Calculated properties

HgZnSeS (R3m) was studied in r2SCAN+rVV10, where its heat of formation equals -0.53 eV atom⁻¹.